Simulation summary

Calculations on TiPd$_{4}$(110) surface [#87] (film thickness 8.7 Å) with r2SCAN+SOC yield a work function of 4.38 eV.
With DFT-PBEsol, we obtain for the (010) surface of IrBiP [P21/c] (9.4 Å film) a work function of 4.70 eV.
With DFT-PBEsol, we obtain for a (010) film of Sc3In2Se6 (about 12 Å thick (on the ordered crystal's own axes)) a work function of 4.98 eV.
Calculations on SrMgAu(010) surface [#62] (film thickness 6.7 Å) with DFT-HSE06 yield a work function of 3.06 eV.
Calculations on Ta$_{2}$Nb$_{2}$C$_{3}$(11-20) surface [#166] (film thickness 7.8 Å) with DFT-PBEsol yield a work function of 3.86 eV.
With DFT-r2SCAN, we obtain for a neutral Bi antisite on the I site (BiI) in a sheet of Bi$_{2}$O$_{2}$BrI (24-atom host supercell) (remark: doubtful) a work function of 5.71 eV.
Calculations on a (001)-oriented film of Sc$_{2}$TaNbGe$_{2}$ (approximately 15 Å thick) with optB86b-vdW yield a work function of 2.88 eV.
With DFT-r2SCAN, we obtain for Sc$_{6}$GeTe$_{5}$(010) surface [#12] (film thickness 18.3 Å) a work function of 3.24 eV.
Calculations on a free-standing 2D crystal of ordered Zr$_{0.25}$Ti$_{0.75}$Se$_{2}$ [#166] (layer count 1) with r2SCAN+rVV10 yield a work function of 5.46 eV.
With DFT-r2SCAN, we obtain for Au$_{2}$Ga$_{5}$(001) surface [#15] (film thickness 7.4 Å) a work function of 4.36 eV.
Calculations on Sc$_{5}$Ir$_{4}$In(101) surface [#123] (film thickness 9.2 Å) with LAK yield a work function of 3.48 eV.
With DFT-r2SCAN, we obtain for Ca$_{2}$Pd$_{6}$Ga(001) surface [#12] (film thickness 5.9 Å) (remark: doubtful) a work function of 4.78 eV.